Crystal; Symmetry; Case; Functional; Remark; Result
oxygen vacancy in amorphous Ga–Zn–O (Ga:Zn = 5:1); -; simulation cell of 174 atoms, sample ID 5; HISS; "a learned potential made the glass; not checked against measurements; corrected for the glass's own relaxation"; long-range Em from the lowest-energy site in the +2 charge state 1.47 eV
cubic HfC (hafnium monocarbide); Fm-3m, No. 225; Na diffusion by exchange with a vacancy, replacing hafnium, with a hafnium-site vacancy as its partner; DFT-r2SCAN; -; "sodium Bader net charge in the minimum-energy state 0.79 e; Na magnetic moment in the lowest-energy configuration 0 μ_B; relaxation volume in the lowest-energy state -0.7 Å³; closest Na-C contact in the lowest-energy structure 2.41 angstrom"
cubic Y2O3; Ia-3; Mn on Y's site, on the Y site with 6 O neighbours at a mean 2.28 Å, net spin 4 μB at charge +2 and 3 μB at charge +1; HISS; "the same atoms are lower as another defect; such values missed their lab check"; 0 K emission peak width (FWHM) for capture of a CBM electron by the +2 charge state 0.57 eV
Ge dangling bond (backed by two Si and one Ge) with added OH near the interface of SiO2 on relaxed Si0.5Ge0.5(001); -; 0.5 angstroms inside the Si0.5Ge0.5 from interface 2; HISS; "one site in one model; the site was built around H, so may be tight; a lower structure may be missing; not checked against measurements"; "passivation reaction energy (negative if exothermic) exchanging atoms with O2 molecules and H2 molecules at a Fermi level at mid-gap of Si0.5Ge0.5 -3.40 eV; passivation reaction energy (negative if exothermic) from H2O, releasing 1/2 H2, Fermi level at mid-gap of Si0.5Ge0.5 -0.64 eV"